24R-SiC, [0001], [1-100] shear strain component = +1.2%; DFT-LDA; average nearest-neighbor distance ⟨d<sub>NN</sub>⟩ 1.876 Å; minimum first-shell distance around Si 1.874 Å; longest Si bond length in the first coordination shell 1.886 Å
In2AlAsSb2 in P3m1, on the lattice of In2GaAsSb2; DFT (PBE); average nearest-neighbor distance ⟨d<sub>NN</sub>⟩ 2.675 Å; mean distance between the aluminum site and the 4 closest atoms 2.670 Å
MnFePtNi in Pmm2, biaxially strained by -1.5% in the (001) plane, cell otherwise fixed; DFT (PBE); average nearest-neighbor distance ⟨d<sub>NN</sub>⟩ 2.574 Å; minimum first-shell distance around Mn 2.578 Å; longest Mn bond length in the first coordination shell 2.818 Å
1T-SnS<sub>2</sub>, biaxially strained by +3% in the (0001) plane, cell otherwise fixed; PBE+D3(BJ); average nearest-neighbor distance ⟨d<sub>NN</sub>⟩ 2.616 Å; minimum first-shell distance around S 2.616 Å; longest S bond length in the first coordination shell 2.616 Å
Sr2TiSnO6 in Fm-3m, on the lattice of Ba2TiSnO6; DFT (PBEsol); average nearest-neighbor distance ⟨d<sub>NN</sub>⟩ 2.161 Å; mean distance between the strontium site and the 12 closest atoms 2.862 Å
PbCl2, sheet, +0.5% uniaxial strain along a shortest lattice vector; DFT (PBEsol); average nearest-neighbor distance ⟨d<sub>NN</sub>⟩ 2.895 Å; separation of the outermost nuclei along the surface normal 2.986 Å; minimum first-shell distance around Cl 2.895 Å; longest Cl bond length in the first coordination shell 2.898 Å
cubic As<sub>2</sub>O<sub>3</sub>; r2SCAN+D3(BJ) (remark: doubtful: two programs disagree under rev-vdW-DF2); average nearest-neighbor distance ⟨d<sub>NN</sub>⟩ 1.805 Å; cell length a 10.91 Å; mean distance between the arsenic site and the 3 closest atoms 1.805 Å; vs measured: a = 11.08 Å (cubic)
ZrGeSi<sub>4</sub>N<sub>8</sub> in Pm, +3% [001] uniaxial strain, lateral dimensions fixed; DFT (PBE); average nearest-neighbor distance ⟨d<sub>NN</sub>⟩ 1.790 Å; minimum first-shell distance around Ge 1.896 Å; longest Ge bond length in the first coordination shell 1.937 Å
TiCo<sub>2</sub>Al<sub>2</sub> in I4mm, +2% [100] uniaxial strain, lateral dimensions fixed; DFT (PBEsol); average nearest-neighbor distance ⟨d<sub>NN</sub>⟩ 2.479 Å; minimum first-shell distance around Ti 2.521 Å; longest Ti bond length in the first coordination shell 3.006 Å
TaSnTe<sub>4</sub> in P-6m2, [11-20], [0001] shear strain component = +1.5%; rev-vdW-DF2; average nearest-neighbor distance ⟨d<sub>NN</sub>⟩ 2.944 Å; minimum first-shell distance around Ta 2.810 Å; longest Ta bond length in the first coordination shell 2.813 Å
Ti<sub>4</sub>MoAl<sub>3</sub> in Cm, biaxially strained by -3% in the (100) plane, cell otherwise fixed; r2SCAN meta-GGA; average nearest-neighbor distance ⟨d<sub>NN</sub>⟩ 2.673 Å; minimum first-shell distance around Ti 2.654 Å; longest Ti bond length in the first coordination shell 2.968 Å
Ag<sub>4</sub>GaAl<sub>7</sub> in R3m, in the unit cell of Cu<sub>4</sub>GaAl<sub>7</sub>; DFT (PBEsol); average nearest-neighbor distance ⟨d<sub>NN</sub>⟩ 2.477 Å; mean distance between the silver site and the 8 closest atoms 2.480 Å
10H-ZnS in P63mc, +1.5% biaxial strain in the (0001) plane, other dimensions held; DFT (PBEsol); average nearest-neighbor distance ⟨d<sub>NN</sub>⟩ 2.336 Å; minimum first-shell distance around Zn 2.335 Å; longest Zn bond length in the first coordination shell 2.347 Å
CrAsSe<sub>4</sub>, 2D slab, strained +1.5% along both in-plane axes; DFT (PBEsol); average nearest-neighbor distance ⟨d<sub>NN</sub>⟩ 2.482 Å; separation of the outermost nuclei along the surface normal 2.930 Å; minimum first-shell distance around Cr 2.457 Å; longest Cr bond length in the first coordination shell 2.471 Å
NiPS<sub>3</sub> in C2/m, [010], [001] shear strain component = +1.8%; rev-vdW-DF2; average nearest-neighbor distance ⟨d<sub>NN</sub>⟩ 2.123 Å; minimum first-shell distance around S 2.049 Å; longest S bond length in the first coordination shell 2.053 Å
SnSi in Pmma, biaxially strained by -3% in the (010) plane, cell otherwise fixed; DFT (PBEsol); average nearest-neighbor distance ⟨d<sub>NN</sub>⟩ 2.499 Å; minimum first-shell distance around Si 2.382 Å; longest Si bond length in the first coordination shell 2.536 Å
rock-salt NaF, +2% [110] uniaxial strain, lateral dimensions fixed; DFT (PBE); average nearest-neighbor distance ⟨d<sub>NN</sub>⟩ 2.348 Å; minimum first-shell distance around Na 2.348 Å; longest Na bond length in the first coordination shell 2.371 Å
Ti2S3Te in P3m1, on the lattice of Mo2S3Te; PBE+D3(BJ); average nearest-neighbor distance ⟨d<sub>NN</sub>⟩ 2.461 Å; mean distance between the titanium site and the 6 closest atoms 2.506 Å
Li2SrGeS4 in I-42m, +1.6% biaxial strain in the (001) plane, other dimensions held; DFT-LDA; average nearest-neighbor distance ⟨d<sub>NN</sub>⟩ 2.384 Å; minimum first-shell distance around Sr 3.085 Å; longest Sr bond length in the first coordination shell 3.110 Å
WTiTe<sub>4</sub>, 2D slab; r2SCAN meta-GGA; average nearest-neighbor distance ⟨d<sub>NN</sub>⟩ 2.741 Å; separation of the outermost nuclei along the surface normal 4.039 Å; cell length a 3.471 Å; unit cell dimension b 6.609 Å; mean distance between the titanium site and the 8 closest atoms 2.866 Å
InAlAsBi in Pmm2, [010], [001] shear strain component = +1.2%; DFT (PBEsol); average nearest-neighbor distance ⟨d<sub>NN</sub>⟩ 2.609 Å; minimum first-shell distance around Bi 2.709 Å; longest Bi bond length in the first coordination shell 2.845 Å
InAl<sub>5</sub>N<sub>6</sub> in R3, in the unit cell of GaAl<sub>5</sub>N<sub>6</sub>; DFT (PBE); average nearest-neighbor distance ⟨d<sub>NN</sub>⟩ 1.890 Å; mean distance between the indium site and the 4 closest atoms 2.101 Å
HfZrW<sub>3</sub>Ti<sub>3</sub>Si<sub>8</sub> in Pmm2, biaxially strained by +2.4% in the (001) plane, cell otherwise fixed; DFT (PBE); average nearest-neighbor distance ⟨d<sub>NN</sub>⟩ 2.665 Å; minimum first-shell distance around Zr 2.796 Å; longest Zr bond length in the first coordination shell 3.212 Å
PtSeS in P-3m1, on the lattice of HfSeS; PBE+D3(BJ); average nearest-neighbor distance ⟨d<sub>NN</sub>⟩ 2.465 Å; mean distance between the platinum site and the 6 closest atoms 2.465 Å
Zr<sub>4</sub>CN<sub>3</sub> in Pm-3m, biaxially strained by +2.4% in the (001) plane, cell otherwise fixed; DFT (PBEsol); average nearest-neighbor distance ⟨d<sub>NN</sub>⟩ 2.291 Å; minimum first-shell distance around C 2.291 Å; longest C bond length in the first coordination shell 2.346 Å
Ga<sub>3</sub>PAs<sub>2</sub> in P3m1, [0001], [1-100] shear strain component = +2.25%; DFT (PBE); average nearest-neighbor distance ⟨d<sub>NN</sub>⟩ 2.431 Å; minimum first-shell distance around Ga 2.387 Å; longest Ga bond length in the first coordination shell 2.488 Å
CuSn3O4, sheet; r2SCAN meta-GGA; average nearest-neighbor distance ⟨d<sub>NN</sub>⟩ 2.054 Å; separation of the outermost nuclei along the surface normal 2.421 Å; cell length a 3.908 Å; unit cell dimension b 7.301 Å; mean distance between the copper site and the 4 closest atoms 1.930 Å
LaCuOSe in P4/nmm, biaxially strained by +3% in the (001) plane, cell otherwise fixed; DFT (PBEsol); average nearest-neighbor distance ⟨d<sub>NN</sub>⟩ 2.453 Å; minimum first-shell distance around Se 2.518 Å; longest Se bond length in the first coordination shell 2.518 Å
kyawthuite (BiSbO<sub>4</sub>) in C2/c, biaxially strained by +2% in the (001) plane, cell otherwise fixed; DFT (PBEsol); average nearest-neighbor distance ⟨d<sub>NN</sub>⟩ 2.034 Å; minimum first-shell distance around Bi 2.175 Å; longest Bi bond length in the first coordination shell 2.328 Å
TiHfO4 in F-43m, +1% biaxial strain in the (001) plane, other dimensions held; DFT (PBEsol); average nearest-neighbor distance ⟨d<sub>NN</sub>⟩ 1.837 Å; minimum first-shell distance around Hf 1.943 Å; longest Hf bond length in the first coordination shell 1.943 Å
W<sub>3</sub>Cr<sub>3</sub>Ga<sub>2</sub> in Pmm2, in the unit cell of V<sub>3</sub>Cr<sub>3</sub>Ga<sub>2</sub>; DFT (PBE); average nearest-neighbor distance ⟨d<sub>NN</sub>⟩ 2.392 Å; mean distance between the tungsten site and the 14 closest atoms 2.732 Å
Y<sub>2</sub>GeMoS<sub>8</sub> in I-4m2, biaxially strained by -3% in the (001) plane, cell otherwise fixed; DFT (PBEsol); average nearest-neighbor distance ⟨d<sub>NN</sub>⟩ 2.264 Å; minimum first-shell distance around Mo 2.156 Å; longest Mo bond length in the first coordination shell 2.156 Å